Simulation summary

[r²SCAN+rVV10] β-Si3N4(0001) with 6.0 NH2 and 6.0 NH per nm², reaction N-H* + Ru(EtCp)2 → N-Ru(EtCp)* + EtCpH (first ligand exchange), 1.50 nm² cell (remark: this method missed its lab check on barriers): activation barrier from the adsorbed state = 2.93 eV, transition-state energy relative to the separated reactants = 2.19 eV, activation energy of the reverse reaction starting from the adsorbed products = 0.68 eV, overall activation energy, largest rise from any state to a later one, with desorption included = 2.93 eV
[HSE06 + Boltzmann transport with a constant relaxation time] Li5Tl2 (space group R-3m), r2SCAN structure (remark: the same calculation in r2SCAN missed its lab check on Hall coefficients for a constant mean free path; a component's sign depends on the scattering that is assumed): ordinary Hall coefficient R0 at 295 K in a weak field parallel to a (negative for electron-like carriers) = -0.753 ×10⁻¹⁰ m³/C, low-field ordinary Hall coeff. (295 K, B ∥ c, n-type negative) = 1.90 ×10⁻¹⁰ m³/C, ordinary ⟨RH⟩ (295 K, B → 0, orientation average) = 0.131 ×10⁻¹⁰ m³/C
[r²SCAN] CaPtGe (space group Pnma, no. 62), r²SCAN geometry, b < a < c setting: ballistic conductance per unit area across the (001) plane = 0.399 ×10¹⁵ S/m², ballistic conductance per unit area across the (100) plane = 0.323 ×10¹⁵ S/m², ballistic conductance per unit area across the (010) plane = 0.490 ×10¹⁵ S/m², ballistic conductance per unit area across the (110) plane = 0.456 ×10¹⁵ S/m², ballistic conductance per unit area across the (101) plane = 0.403 ×10¹⁵ S/m², ballistic conductance per unit area across the (011) plane = 0.483 ×10¹⁵ S/m²
[PBE0-D3(BJ)//ωB97X-D3(BJ)] WOF4 + CO → WF4 + CO2 (O transfer, gas phase) (remark: the same calculation in ωB97M-V missed its lab check on activation energies; part of the path wasn't followed, so the barrier may be higher; a far lower saddle may exist): 298 K enthalpy of the transition structure on the singlet PES relative to infinitely separated reactants = 138.7 kJ mol⁻¹